First-principles data

When the reaction SiH2Cl2* → SiH2Cl* + Cl* on Si-terminated Mo3Si(110) precovered with 5.9 I per nm² (1.35 nm² cell) is calculated with rev-vdW-DF2 (remark: this method missed its lab check on clean surfaces' barriers; the saddle has no imaginary mode on a rigid slab; the layer rearranges into a higher form than its reference, and a lower one may exist; DFT didn't follow the whole path), the reverse reaction barrier with respect to separately adsorbed products is 0.59 eV.
We ran HSE06-D3(BJ)//r²SCAN+rVV10 on the ligand transfer F* + AlCl2(CH3) → Cl* + AlFCl(CH3), which hands Cl to a top Al atom (originally bonded to 2 O and 2 F) on (0001) surface of fluorinated α-Al<sub>2</sub>O<sub>3</sub>, 10.2 F atoms/nm² (1.37 nm² cell) (remark: not checked against measurements; the starting site has a lower form) and found that its energy of the most stable bound state found, relative to the separated reactants is -1.96 eV and its ΔE<sub>r</sub> from the lowest-energy bound state found to the separated products is 1.88 eV.
When the F-43m phase of BP with Sn-for-B substitution at 3.12% of the B positions (doping level 1.3×10²¹ cm⁻³) (periodic array of neutral dopants, at the undoped r2SCAN lattice) is calculated with r²SCAN (remark: not checked against measurements), the spin–orbit coupling (SOC) contribution to the Fermi level position above the conduction band bottom for rigid-band filling of the pure host to the same electron density is 0.000 eV.
We ran HSE06 on a complex of Sr replacing Hf and W replacing Hf in baddeleyite-type HfO<sub>2</sub> (in its lowest form at each charge) (remark: the supercell may bias an open shell's anisotropy; not checked against measurements) and found that its formation energy change ΔE<sub>form</sub> at the VBM for defect charge -1 and a -1.5% hydrostatic change in cell volume is 155 meV, its formation energy change ΔE<sub>form</sub> at the VBM for defect charge -1 and a +1.5% hydrostatic change in cell volume is -157 meV, its strain-induced shift in formation energy under +2% in-plane biaxial strain on (001), q = -1, E<sub>F</sub> = E<sub>VBM</sub> is -408 meV, its formation energy relative to the unstrained crystal at -1% strain under [100] uniaxial stress, charge -1, Fermi energy at the valence band edge is 96 meV and its formation energy relative to the unstrained crystal at +1% strain under [100] uniaxial stress, charge -1, Fermi energy at the valence band edge is -104 meV.
When a wurtzite GaN (10-10) slab model (space group P63mc, 6 cation layers, no substrate) (2×1 cell, bare, doped with 1 In for Ga per 33 Å² cell, dopants in the middle layers) is calculated with LDA on r²SCAN+rVV10 geometries (remark: not checked against measurements), the solution energy (taking up wurtzite InN and giving off wurtzite GaN) is 0.243 eV per In and the absolute difference in vacuum-level step between the doped and undoped films is 0.09 eV.
When Fe replacing Mg in MgO (net spin 4 μB at charge +2 and 5 μB at charge +1) is calculated with HISS (remark: from an extrapolated curve; such barriers missed their lab check, and real ones can be far lower), the Marcus-theory energy barrier to hole capture, initial charge +1 is 0.20 eV.
We ran PW6B95-D3(BJ)//ωB97X-D3(BJ) on the product complex of the gas-phase ligand exchange SiHBr3 + AlH3 → SiH2Br2 + AlH2Br (singlet) (remark: not checked against measurements) and found that its 298 K enthalpy referenced to the isolated reactants is -115.1 kJ/mol.
When a complex of C replacing O and Fe replacing Ga in beta-Ga<sub>2</sub>O<sub>3</sub> (charge +3, spin 2, on the Ga site with 6 O at a mean 2.00 Å and the O site with 3 Ga at a mean 1.87 Å, about Cs symmetry, nucleus: Fe with 3 O at 1.97 to 2.15 Å and 1 C at 2.49 Å, part of the defect and with the most spin) is calculated with DD-PBE0 on HSE06 geometries, the Voronoi spin population of the atom is 3.680 electrons.
We ran r²SCAN on Sn on P's site in zinc-blende AlP [F-43m] (charge +1, 2 unpaired electrons) (remark: rough, as its electronic state depends on the k-points) and found that its Sn displacement from the ideal lattice site is 0.10 Å.
We ran r²SCAN on Nb replacing Al in Al<sub>7</sub>BN<sub>8</sub> [Cm, #8] (an ordered alloy, on the 4b site with 4 N neighbours at a mean 1.90 Å) (remark: this charge state isn't settled) and found that its d<sub>NN</sub>(Nb–N) at q = 0 is 2.00 Å, its magnitude of the Nb displacement from its lattice site for defect charge 0 is 0.22 Å, its d<sub>NN</sub>(Nb–N) at q = -1 is 2.00 Å and its magnitude of the Nb displacement from its lattice site for defect charge -1 is 0.27 Å.
When a surface O atom (bonded to 2 H and 2 La; donating 2 H bonds to O; 0.3 Å above the adsorbate-free surface's top heavy atom) beside intact adsorbed hexafluoroacetylacetone (enol) on La<sub>2</sub>O<sub>3</sub>(0001) (hexagonal, hydroxylated, 10.0 OH/nm²) (coverage 0.83 per nm²) is calculated with HSE06 ΔSCF on r²SCAN+rVV10 geometries (remark: its lab check passed, but had no case like this; one of several forms of this termination; the surface is metastable, as it has a lower form; the substrate's O line converged slowly; a bond of the surface opens; a little less sure, as it converged slowly), the E<sub>B</sub>(O 1s) − E<sub>B</sub>(substrate O 1s) is 4.58 eV.
When AlH<sub>3</sub>(N(CH<sub>3</sub>)<sub>3</sub>) on the Al/Ru-terminated RuAl(110) surface is calculated with RPBE//rev-vdW-DF2 (remark: the same calculation in rev-vdW-DF2 missed its lab check), the ΔE<sub>ads</sub> (negative for stable adsorption) is -2.74 eV and the ΔE<sub>form</sub> (ref. Al(s), CH<sub>4</sub>(g), NH<sub>3</sub>(g), H<sub>2</sub>(g)) is 0.64 eV.
When the ligand transfer F* + HCOOH → HCOO* + HF, which hands HCOO to a top Ga atom (originally bonded to 5 F) on GaF<sub>3</sub>(01-12) at its fivefold site (2.01 nm² cell) is calculated with r²SCAN+rVV10, the d_O-Ga (new bond, product) is 1.92 Å.
When layered hexagonal (flat-constrained) Al<sub>0.75</sub>Sc<sub>0.25</sub>N anion-doped with O on 6.25% of anion sites and charge-compensated by vacancies on 2.08% of cation sites (clamped to the wurtzite phase's (0001) plane at 0% biaxial strain, one quasi-random Al35Sc12N45O3 cell) is calculated with GGA-PBEsol (remark: not checked against measurements), the energy referenced to the wurtzite film is 241.7 meV per formula unit.
We ran r²SCAN molecular dynamics on a PKA on the Ga sublattice of ordered In<sub>0.5</sub>Ga<sub>0.5</sub>As (CuAu-ordered zinc blende structure, bonded to 4 As, 144-atom cell at 0 K, kicked about 3° off [111], 5° from pointing at a bonded neighbour, on a line that passes 0.2 Å from the As atom 2.5 Å ahead, one trajectory after a recoil of 13.1 eV) and found that its kinetic energy of the primary knock-on atom at 654.39 fs is 0.04 eV and its kinetic energy of the primary knock-on atom at 976.89 fs is 0.02 eV.
We ran r²SCAN-D4/SMD//B3LYP-D4 on the aqueous cleavage of the Ge-Ge bond of GeH(GeH3)2-GeH3 (a cluster model of germanium) by water (helped by NH3) (3 further explicit waters, etchant at 1 mol/L, direct path with no adduct) (remark: this method missed its lab check; no saddle was found, so a constrained structure stands in for it) and found that its free energy of TS1 (forming Ge-O, breaking Ge-Ge) relative to isolated reactants at 25 °C is 128.4 kJ/mol.